## reaction H2* → 2 H* on Mo(110) precovered with 1.1 PhEt per nm², 1.75 nm² cell, PhEt: ethylbenzene
r2SCAN+rVV10//rev-vdW-DF2 results
remark: the same calculation in rev-vdW-DF2 missed its lab check on clean surfaces' barriers; it may split as it lands
activation barrier from the adsorbed reactant: 0.03 eV

## gaseous GeMeBr, name: bromo(methyl)germanium
B2GP-PLYP-D3(BJ)//ωB97X-D3(BJ) results
remark: not checked against measurements
vertical ionization energy: 8.94 eV
adiabatic ionization energy: 8.60 eV
vertical electron affinity: 0.90 eV
adiabatic electron affinity: 1.09 eV
anion vertical detachment energy: 1.23 eV

## amorphous mixed oxide of indium, gallium and zinc in the atomic proportions 2:1:1, Zn atom (bonded to 4 O; 2.85 Å from the defect) at an O vacancy holding one H (charge +1; as H on metal; the missing O was bonded to 1 Ga and 2 Zn; nearest metals Ga at 1.9 Å, Zn at 2.0 Å, Zn at 2.8 Å, Zn at 3.0 Å and Zn at 3.3 Å)
HSE06 on r2SCAN geometries results
remark: such values missed their lab check; a learned potential made the glass
quadrupole coupling C_Q of ⁶⁷Zn: 20.3 MHz

## W(CO)6(ads) on a-SiO2, Si-CH3 site density 4.1 /nm², coverage 0.69 per nm², intact
r2SCAN+rVV10 results
remark: one small patch, and a learned potential made the glass
net Bader charge on the adsorbate: -0.02 e
vacuum level shift on adsorption: 0.19 eV